DFT results

The (11-20) surface of Ti4AuC2Sb (space group P-6m2) (4.7 Å film) was studied in PBEsol, where its surface energy equals 2.10 J/m².
Within r2SCAN, a neutral missing Zr atom in lanthanum zirconium telluride (LaZrTe3) (space group C2/m) (relative to the pure elements, supercell of 30 atoms) is found to have a defect formation energy of 1.92 eV.
Ba5Ca intermetallic (space group P-62m) was studied in LDA, where its volume equals 50.6 Å³ per atom.
Within r²SCAN+rVV10, zirconium tin telluride (ZrSnTe10) (space group Amm2) is found to have a density of states within about 0.4 eV of the Fermi level of 0.355 states/eV per atom.
The (010) surface of Fe6PdNi5 (space group Cmmm) (15.9 Å film) was studied in PBEsol, where its theoretical band gap equals 0.00 eV.
A (1 1 0) slab of RhAuCu2 intermetallic (space group P4/mmm) (film thickness 3.9 Å) was studied in rVV10, where its work function equals 5.36 eV.
Within N12, a (0 1 0) slab of lanthanum thallium telluride (LaTl5Te4) (space group C2/m) (film thickness 6.9 Å) is found to have an ionization potential of 3.95 eV.
Neutral antisite Pb on the Hg sublattice in Pb2HgS2I2 (space group C2/m) (relative to the pure elements, supercell of 35 atoms) was studied in r²SCAN+rVV10, where its defect formation energy equals -0.08 eV.
Within PET-MAD-S 1.6 (machine-learned potential), MgVRu2 intermetallic (space group P4/mmm) is found to have a shear modulus (Hill average) of 73.66 GPa, a Young's modulus (Hill average) of 193.1 GPa, an elastic constant C11 of 383.7 GPa, an elastic constant C12 of 117.4 GPa, an elastic constant C13 of 78.20 GPa and an elastic constant C33 of 255.2 GPa.
Within PBEsol, a (0 0 1) slab of hafnium zirconium copper silicide (HfZrCuSi4) (space group Cmcm) (film thickness 3.7 Å) is found to have a work function of 4.36 eV.
Within PBEsol, a (1 0 0) slab of CoAgAl2 intermetallic (space group I-4m2) (film thickness 5.5 Å) is found to have a density of states within about 0.2 eV of the Fermi level of 0.681 states/eV per atom.
Within r²SCAN+D3(BJ)+SOC, a neutral Pt interstitial in HfTa2Pt2S10 (space group P-1) (30-atom cell, from the pure elements) (remark: doubtful: it includes the strain energy of another functional's geometry) is found to have a defect formation energy of 0.95 eV.
Within PBEsol, Mg2SeTe (space group P4/mmm) is found to have a volume of 23.1 Å³ per atom.
SrGeOSe2 (space group P212121) was studied in r2SCAN, where its energy of formation equals -1.64 eV per atom.
Within r2SCAN, HgZnSeTe (space group P1) is found to have a lattice constant a of 4.340 Å, a lattice constant b of 7.478 Å and a lattice constant c of 7.516 Å.
Within r2SCAN, yttrium lutetium aluminum nitride (YLu2AlN) (space group P4/mmm) is found to have a density of states within about 0.4 eV of the Fermi level of 0.390 states/eV per atom and an energy of mixing from Y3AlN and Lu3AlN in the Pm-3m structure of 6.136 meV/atom.